Simulation summary

CH<sub>2</sub>CH(CH<sub>2</sub>)O(ads) → CH<sub>2</sub>CHCH<sub>2</sub>(ads) + O(ads) on the Mo(321) surface by harmonic transition-state theory on optB88-vdW//rev-vdW-DF2 (remark: the same calculation in rev-vdW-DF2 missed its lab check on barriers) → log10 of the forward rate constant in s⁻¹ (200 °C) 11.6, log10 of the forward rate constant in s⁻¹ (300 °C) 11.9, log10 of the forward rate constant in s⁻¹ (400 °C) 12.1, log10 of the backward rate constant in s⁻¹ (300 °C, per site at unit coverages) -3.7
the reaction cyclo[CCH2CH2CHCHCH2CHCH]* → cyclo[CCCH2CH2CHCHCH2CH]* + H* on Rh(211) by harmonic transition-state theory on rev-vdW-DF2 (remark: this method missed its lab check on barriers) → log10 of the forward rate constant in s⁻¹ (200 °C) 8.4, log10 of the forward rate constant in s⁻¹ (300 °C) 9.3, log10 of the forward rate constant in s⁻¹ (400 °C) 9.9, log10 of the backward rate constant in s⁻¹ (300 °C, per site at unit coverages) 6.5
the reaction Ru(cymene)(tmm)* → Ru(CH2C(CH)CH2)(cymene)* + H* on Ru(0001) precovered with 5.0 H per nm², 1.59 nm² cell, cymene: p-cymene, tmm: trimethylenemethane by harmonic transition-state theory on r²SCAN+rVV10//rev-vdW-DF2 (remark: the same calculation in rev-vdW-DF2 missed its lab check on clean surfaces' barriers; the search may have missed a lower arrangement of the layer; may be too fast, as any rise to the separated fragments isn't counted) → log10 of the forward rate constant in s⁻¹ (200 °C) 6.6, log10 of the forward rate constant in s⁻¹ (300 °C) 7.8, log10 of the forward rate constant in s⁻¹ (400 °C) 8.7